| Compound | System | Method | Remark | Result |
|---|---|---|---|---|
| free-standing HfO2 slab (parent phase: monoclinic P21/c, orientation: (110), cation layers: 4) | clean surface | one-shot HSE06 on r2SCAN+rVV10 orbitals and geometries | not checked against measurements | surface formation energy (mean of both faces) 1.45 J m-2; relative energy with the bulk monoclinic (P21/c) phase set to zero 855.0 meV per cation |
| free-standing ZrO2 slab (parent phase: monoclinic P21/c, orientation: (-101), cation layers: 8) | with 1 NH in place of 1 O per face in a 35 Å² surface unit cell | HSE06 on r2SCAN+rVV10 geometries | not checked against measurements | surface formation energy (mean of both faces, relative to the crystal and free NH3 and H2O at 0 K) 1.80 J m-2; formation energy relative to bulk monoclinic P21/c and gas-phase NH3 and H2O at 0 K 498.1 meV per cation; reaction energy relative to the bare film per O replaced by NH, with NH3 consumed and H2O released (negative if favorable) 0.967 eV |
| free-standing Hf0.5Zr0.5O2 slab (parent phase: monoclinic P21/c, orientation: (010), cation layers: 6) | Hf/Zr alternating plane by plane, ε_xx = ε_yy = -1.5%, unpassivated | one-shot HSE06 on r2SCAN+rVV10 orbitals and geometries | not checked against measurements | surface formation energy (mean of both faces, relative to the equally strained crystal) 1.31 J m-2; formation energy from unstrained monoclinic (P21/c) bulk 370.9 meV per cation; ΔE_bulk of the parent crystal at the same strain vs. the strain-free m-phase (P21/c) 19.0 meV per cation |
| a free-standing (0001) film of 5 cation layers cut from α (corundum, R-3c) Al2O3 | indexed on a 4.8 × 4.8 × 13.0 Å cell, bare | one-shot HSE06 on r2SCAN+rVV10 orbitals and geometries | not checked against measurements | surface formation energy (mean of both faces) 1.75 J m-2; energy relative to the bulk α (corundum, R-3c) phase 426.2 meV per cation |